## dissociation of adsorbed SiH₂CH₃ into SiHCH₃* and H* on Si-terminated Mo₃Si(110)
r2SCAN+rVV10//rev-vdW-DF2 results
remark: the same calculation in rev-vdW-DF2 missed its lab check; the top lies below the separated reactants or products
activation energy from the adsorbed reactant: 0.12 eV

## elementary step C₂H₄* → CH₂CH* + H* on C-covered Rh(111) with 4.0 preadsorbed C atoms per nm², simulation cell of 1.01 nm² in the surface plane
r2SCAN+rVV10//rev-vdW-DF2 results
remark: the same calculation in rev-vdW-DF2 missed its lab check on clean surfaces' barriers; the slab's lower magnetic state isn't used
activation energy from the adsorbed reactant: 0.57 eV
Ea of the reverse step, with the products adsorbed apart as the reference: 0.45 eV
transition-state destabilisation relative to the clean surface, both energies referenced to the gas (positive = less stable): 0.31 eV

## dissociation of adsorbed SiCl₂I₂ into SiClI₂* and Cl* on Si-terminated TaSi₂(101̄2)
rev-vdW-DF2 results
remark: this method missed its lab check
activation energy from the adsorbed reactant: 0.36 eV
saddle-point energy with respect to the gaseous reactant: -0.24 eV

## the reaction CH3C* → CH2C* + H* on Al-terminated Al3Ti(110)
rev-vdW-DF2 results
remark: this method missed its lab check
activation energy from the adsorbed reactant: 0.68 eV